Computed values

B3LYP gives BaO$_{8}$Sc$_{4}$Sr (space group F$\bar{4}$3m) a calculated band gap of 5.27 eV. B3PW91 predicts that CH4N2O (space group Pnma) has a calculated band gap of 7.31 eV. HSE06@PBE predicts that SSe$_{2}$Te$_{3}$Zn$_{6}$ (space group Pm) (biaxial ε$_{∥}$ = +1.5%, (001) plane) has a calculated band gap of 1.83 eV. DFT-r2SCAN predicts that Ag$_{2}$Al$_{5}$Ta (space group I4/mmm) has a calculated band gap of 0.00 eV. DFT-HSE06 gives AsCoPd (space group P4/nmm) (lattice fixed to that of CoCuAs) a calculated band gap of 0.00 eV. DFT-PBEsol predicts that O$_{4}$SbV (space group Cmc2$_{1}$) has a calculated band gap of 1.34 eV. DFT (LDA) predicts that Pt$_{2}$Se$_{10}$Sn$_{2}$Ti (space group C2/m) (at 1.5 GPa) has a calculated band gap of 0.00 eV. DFT (LDA) gives Ti2V2Si2C (space group Cm) (at 12 GPa) a calculated band gap of 0.00 eV. LDA (VWN) predicts that ordered HgSe$_{0.75}$Te$_{0.25}$ (space group R3m) has a calculated band gap of 0.00 eV. DFT-HSE06 predicts that BaCu2SnGe (space group I4mm) has a calculated band gap of 0.00 eV. DFT-HSE06 predicts that La$_{6}$LuSe$_{8}$ (space group Fm$\bar{3}$m) has a calculated band gap of 0.00 eV. DFT-HSE06 predicts that F$_{4}$H$_{2}$K$_{3}$Lu (space group C2/m) (lattice fixed to that of K$_{3}$ScH$_{2}$F$_{4}$) has a calculated band gap of 5.70 eV.